Simulation summary

Calculations on an AlZn₃Zr₄(110) slab (P4/mmm, No. 123) (film thickness 6.5 Å) with r2SCAN yield a density of states within about 0.2 eV of the Fermi level of 1.062 states/eV per atom.
Calculations on the (010) surface of W5Ag (Cmmm) (13.9 Å film) with r2SCAN+SOC yield a density of states within about 0.2 eV of the Fermi level of 0.830 states/eV per atom.
Calculations on the (100) surface of KCuFCl2 (I4/mcm) (10.5 Å film) with PBEsol yield a density of states within about 0.2 eV of the Fermi level of 0.226 states/eV per atom.
Calculations on the (110) surface of Sc3Ru2Co (P4/mmm) (8.9 Å film) with r2SCAN yield a density of states within about 0.2 eV of the Fermi level of 0.916 states/eV per atom.
Calculations on ScZrRuAg (P4mm) with vdW-DF3-opt1 yield a density of states within about 0.2 eV of the Fermi level of 0.879 states/eV per atom and a mean Fermi velocity of 3.299 10⁵ m/s.
Calculations on a CoNi₃(101̄0) slab (R3̄m, No. 166) (film thickness 6.4 Å) with HSE06 (remark: doubtful: the cells may be in different spin or electronic states, so their differences needn't come from the stated change) yield a density of states within about 0.2 eV of the Fermi level of 0.306 states/eV per atom, a spin polarisation near the Fermi level of -18.80 % and a largest spin moment on one atom of 2.235 μB.
With r2SCAN, we obtain for a Fe₄RuV₅(101) slab (P4/mmm, No. 123) (film thickness 8.5 Å) (remark: doubtful) a density of states within about 0.2 eV of the Fermi level of 0.769 states/eV per atom, a spin polarisation near the Fermi level of -10.01 % and a largest spin moment on one atom of 2.949 μB.
With r2SCAN+rVV10, we obtain for a Rh₂Zn(001) slab (I4/mmm, No. 139) (film thickness 21.9 Å) a density of states within about 0.2 eV of the Fermi level of 1.414 states/eV per atom.
With PBEsol, we obtain for an AlMo₅Nb₆(001) slab (Immm, No. 71) (film thickness 6.8 Å) a density of states within about 0.2 eV of the Fermi level of 1.127 states/eV per atom.
Calculations on C₃Hf₂Ta₂ (R3m, No. 160) with r2SCAN+SOC yield a density of states within about 0.2 eV of the Fermi level of 0.293 states/eV per atom.
With r2SCAN+D3(BJ), we obtain for 1T-PdSe2 (P-3m1) a density of states within about 0.2 eV of the Fermi level of 0.374 states/eV per atom and a mean Fermi velocity of 5.423 10⁵ m/s.
With LDA, we obtain for a (010) film of La6Ag5Al (about 8 Å thick ({110} on the underlying cubic axes), with Mg for the outermost Ag) (remark: doubtful) a density of states within about 0.2 eV of the Fermi level of 1.247 states/eV per atom.
With PBEsol, we obtain for a film, in (101̄0) orientation, of PtScSn (~8 Å thick, outermost Pt replaced by Cu) a density of states within about 0.2 eV of the Fermi level of 0.894 states/eV per atom.
With HSE06, we obtain for a Ba₂CaO₆Ta(010) slab (C2/m, No. 12) (film thickness 5.9 Å) a density of states within about 0.2 eV of the Fermi level of 0.696 states/eV per atom.
With PBEsol, we obtain for a CuRh₃Ti₂(101̄0) slab (P3̄m1, No. 164) (film thickness 11.1 Å) a density of states within about 0.2 eV of the Fermi level of 0.631 states/eV per atom.
Calculations on a film, in (101) orientation, of LaRu₂Sb₂ (~8 Å thick, indexed on the ordered crystal's axes) with optB86b-vdW yield a density of states within about 0.2 eV of the Fermi level of 0.975 states/eV per atom.
Calculations on the (100) surface of MgSnP (P4/nmm) (17.5 Å film) with r2SCAN yield a density of states within about 0.2 eV of the Fermi level of 0.198 states/eV per atom.
With HSE12+SOC, we obtain for a Hf₂IrSi₂(100) slab (Immm, No. 71) (film thickness 7.5 Å) a density of states within about 0.2 eV of the Fermi level of 0.469 states/eV per atom.
With r2SCAN, we obtain for a film, in (100) orientation, of Ca₃Mg₂Zn₂ (roughly 11 angstroms thick, using the ordered phase's crystallographic axes, outermost magnesium atoms replaced by indium) a density of states within about 0.2 eV of the Fermi level of 0.757 states/eV per atom.
Calculations on a Ga₃PtSr(100) slab (Cmcm, No. 63) (film thickness 6.3 Å) with rev-vdW-DF2 yield a density of states within about 0.2 eV of the Fermi level of 0.483 states/eV per atom.
With HISS, we obtain for a film, in (100) orientation, of Ni₂Si (~8 Å thick, outermost Ni replaced by Co) a density of states within about 0.2 eV of the Fermi level of 0.154 states/eV per atom, a spin polarisation near the Fermi level of 40.84 % and a largest spin moment on one atom of 1.763 μB.
With HSE06, we obtain for a GeNi₆Zn₂(101̄0) slab (P6̄2m, No. 189) (film thickness 11.7 Å) a density of states within about 0.2 eV of the Fermi level of 0.484 states/eV per atom.
With r2SCAN, we obtain for Sc2HfIr3 (P4/mmm) a density of states within about 0.2 eV of the Fermi level of 0.318 states/eV per atom.
Calculations on the (100) surface of La4RuAu (C2/c) (8.3 Å film) with PBEsol yield a density of states within about 0.2 eV of the Fermi level of 1.204 states/eV per atom.